PET-MAD-S 1.6 (machine-learned potential) gives Sc3InAl2N6 (space group #99) (under biaxial strain of -0.8% in the (001) plane) an E_strained − E_unstrained of 1.752 meV/atom and a ⟨σ∥⟩ (tension positive) of -3.367 GPa. MACE-MPA-0 (machine-learned potential) gives GeSn2N4 (space group P21/m) (+1.8% shear strain between [100] and [010]) an E_strained − E_unstrained of 0.255 meV/atom and a shear stress of 0.323 GPa. DFT-PBEsol predicts that BaSr2Sn3O9 (space group #123) (+1.6% [110] uniaxial strain) has an E_strained − E_unstrained of 2.315 meV/atom and a uniaxial stress (tension positive) of 3.592 GPa. DFT-PBEsol gives trigonal tellurium (-2.25% [11-20] uniaxial strain) an E_strained − E_unstrained of 1.802 meV/atom and a uniaxial stress (tension positive) of -0.808 GPa. GFN1-xTB (tight binding) gives α-Sn (space group Fd-3m) (+0.5% biaxial strain in the (111) plane) an E_strained − E_unstrained of 0.611 meV/atom and a ⟨σ∥⟩ (tension positive) of 0.512 GPa. DFT-PBE gives La2SSe2 (space group #187) (under biaxial strain of -1% in the (10-10) plane) an E_strained − E_unstrained of 1.489 meV/atom and a ⟨σ∥⟩ (tension positive) of -0.669 GPa. MACE-MPA-0 (machine-learned potential) predicts that TiGeSi (space group #22) (under biaxial strain of +1% in the (001) plane) has an E_strained − E_unstrained of 2.622 meV/atom and a ⟨σ∥⟩ (tension positive) of 2.735 GPa. PET-OMat-S (machine-learned potential) gives Co6Pd (space group C2/m) (-3% biaxial strain in the (100) plane, other dimensions held) an E_strained − E_unstrained of 20.08 meV/atom and a ⟨σ∥⟩ (tension positive) of -7.546 GPa. EAM (force field) gives Fe4Co5Pt (space group Cmmm) (-0.5% uniaxial strain along [001]) an E_strained − E_unstrained of 0.156 meV/atom and a uniaxial stress (tension positive) of -0.861 GPa. GFN1-xTB (tight binding) predicts that zinc-blende aluminum arsenide (space group #216) (under biaxial strain of +2% in the (111) plane) has an E_strained − E_unstrained of 6.686 meV/atom and a ⟨σ∥⟩ (tension positive) of 2.388 GPa. DFT-PBE gives HfSn3O8 (space group #47) (under biaxial strain of +1.5% in the (010) plane) an E_strained − E_unstrained of 8.226 meV/atom and a ⟨σ∥⟩ (tension positive) of 6.552 GPa. DFT-PBE gives Ge5Si3 (space group P3m1) (+0.5% uniaxial strain along [11-20]) an E_strained − E_unstrained of 0.223 meV/atom and a uniaxial stress (tension positive) of 0.670 GPa. DFT-PBEsol predicts that A-type lutetium oxide (space group #164) (under biaxial strain of +0.75% in the (0001) plane) has an E_strained − E_unstrained of 1.190 meV/atom and a ⟨σ∥⟩ (tension positive) of 2.231 GPa. MACE-MPA-0 (machine-learned potential) predicts that W4FeNiB4 (space group #12) (under biaxial strain of -3% in the (100) plane) has an E_strained − E_unstrained of 41.57 meV/atom and a ⟨σ∥⟩ (tension positive) of -21.95 GPa. DFT (LDA) predicts that ordered In0.75Al0.25P0.5As0.5 (space group #8) (+4.5% equibiaxial strain in (100), other strain components zero) has an E_strained − E_unstrained of 46.83 meV/atom and a ⟨σ∥⟩ (tension positive) of 6.047 GPa. vdW-DF-cx gives MnWCoNi (space group #69) (under biaxial strain of +0.75% in the (001) plane) (remark: doubtful: it includes the strain energy of another functional's geometry) an E_strained − E_unstrained of -5.684 meV/atom.